Computed values

Crystal & Space group & Case & Method & Remark & Result \\
\hline
rhombohedral Ca4NiS6 (calcium nickel sulfide) & R-3c & - & optPBE-vdW & doubtful: it includes the strain energy of another functional's geometry & formation enthalpy -1.7 eV per atom \\
CoAg3Cu2 & P3m1 & (11-20) surface, 8.2 Å film & BEEF-vdW & - & magnetic moment per atom 0.3 μB/atom \\
hexagonal CuRhGe (copper rhodium germanide) & P-62m & germanium-site tin (Sn_{Ge}) (next to 6 Cu and 3 Rh), site fraction 1/9 & AM05 & doubtful: it includes the strain energy of another functional's geometry & ΔE_sub 0.6 eV \\
monoclinic SbSeO & C2 & freestanding sheet, 3 monolayers & rVV10 & doubtful & direction-averaged hole mass mh (harmonic mean) 0.393 m_e \\
orthorhombic Mg2SSe & Pmmn & (100) face, t_film = 7.5 Å & HSE06@PBE & - & E_vac − E_VBM 5.8 eV \\
monoclinic Ni-Cu compound Ni8Cu3 & C2/m & - & N12 & - & D(E) averaged from about 0.4 eV below to about 0.4 eV above EF 1.464 states/eV per atom; degree of spin polarisation around EF -40.10 %; largest local spin magnetic moment μ_spin 0.505 μ_B \\
hexagonal Zr4C2TeSe & P-6m2 & (11-20) face, t_film = 5.2 Å & DFT-HSE06 & doubtful: it includes the strain energy of another functional's geometry & surface energy per unit area 1.9 J/m^2 \\
tetragonal Cs2TiClBr5 & I4mm & (100) face, t_film = 14.9 Å & DFT (LDA) & - & electron affinity χ 5.1 eV \\
triclinic In5AlNP5 & P1 & nitrogen-site carbon (C_{N}), site fraction 1/4 & DFT-r2SCAN & - & calculated electronic gap between occupied and empty levels 0.000 eV \\
monoclinic BaRh2Si2 (barium rhodium silicide) & P21/c & - & r2SCAN+SOC & - & D(E) averaged from about 0.4 eV below to about 0.4 eV above EF 0.310 states/eV per atom \\
tetragonal CuO (copper oxide) & P42/mmc & copper-site lead (Pb_{Cu}), site fraction 1/16 & GAM & - & D(E) averaged from about 0.4 eV below to about 0.4 eV above EF 0.589 states/eV per atom \\
orthorhombic Mo-Cr compound Mo3Cr13 & Amm2 & chromium-site iron (Fe_{Cr}) (site 3 of 7), site fraction 1/26 & DFT-r2SCAN & doubtful & lattice parameter a 6.005 Å; b-axis lattice constant 8.470 Å; cell parameter along the c axis 8.481 Å; volume change per atom 10.31 % \\